Simulation summary

* IrGeSe, film with its surfaces parallel to the (001) planes, about 14 Å thick (on the ordered crystal's own axes), with Te for the outermost Se: LDA electron work function 4.79 eV
* Fe-Pt-Ni compound Fe$_5$Pt$_4$Ni in #47, (110) surface, 4.3 Å film: PBEsol electron work function 4.90 eV
* V-Rh compound VRh in #65, (100) surface, 11.5 Å film: r2SCAN+SOC electron work function 4.58 eV
* Mg2Rh3Si in Cmmm, (010) surface, 19.0 Å film: HSE06 electron work function 4.41 eV
* Pd-Ni-Al compound Pd$_6$NiAl$_2$ in #69, (010) surface, 10.3 Å film: SOGGA electron work function 4.83 eV
* V9Ir in C2/m, (100) surface, 12.0 Å film: r2SCAN+SOC electron work function 3.83 eV
* Pt-Pd-Zn compound Pt$_4$Pd$_5$Zn$_4$, film with its surfaces parallel to the (110) planes, about 14 Å thick (on the ordered crystal's own axes), with Ir for the outermost Pt: HISS (remark: doubtful) electron work function 4.73 eV
* Pt-Ag compound Pt$_2$Ag$_3$ in #139, (101) surface, 8.3 Å film: PBEsol electron work function 4.83 eV
* Ru-Sn compound RuSn$_2$ in #140, (100) surface, 15.9 Å film: r2SCAN electron work function 4.39 eV
* HfTi$_3$C$_2$N$_2$ in #99, (110) surface, 6.5 Å film: r2SCAN+SOC electron work function 3.26 eV
* lanthanum platinum iodide (LaPtI), sulfur dopant on an iodine site in a sheet, 1 in 8: r2SCAN+D3(BJ) (remark: doubtful) electron work function 4.87 eV
* TaWN in P4/nmm, (100) surface, 6.1 Å film: r2SCAN+SOC electron work function 3.86 eV
* MoSi2-type Au$_2$Al, (100) surface, 6.7 Å film: r2SCAN electron work function 4.42 eV
* WPd4, (001) film, about 8 Å thick: rev-vdW-DF2 electron work function 5.14 eV
* Pt-Ni compound PtNi$_5$ in #123, (110) surface, 3.6 Å film: r2SCAN+rVV10 electron work function 5.25 eV
* PtNi4Cu4 in I4/mmm, (100) surface, 15.2 Å film: LDA electron work function 4.42 eV
* Rh5Co in P-3m1, (10-10) surface, 9.2 Å film: r2SCAN+rVV10 electron work function 4.83 eV
* Ti-Au-Al compound TiAu$_2$Al in #123, (110) surface, 8.6 Å film: LDA electron work function 4.63 eV
* SrNiCuSi in P-6m2, (11-20) surface, 10.1 Å film: PBEsol electron work function 3.45 eV
* hafnium titanium telluride (HfTi$_2$Te$_6$), vanadium dopant on a titanium site in a sheet, 1 in 8: HSE06 (remark: doubtful) electron work function 5.17 eV
* Sc-Pd-Ga compound Sc$_2$Pd$_2$Ga in #71, (100) surface, 8.5 Å film: r2SCAN+SOC electron work function 4.11 eV
* Nb-W-Mo compound NbW$_3$Mo$_2$ in #74, (110) surface, 4.0 Å film: rev-vdW-DF2 electron work function 4.25 eV
* Ta2CrS5Se in Cm, sheet, 2 layers: HISS (remark: doubtful) electron work function 5.90 eV
* Nb4Ru5Ir in P-1, (001) surface, 12.2 Å film: r2SCAN+SOC electron work function 4.01 eV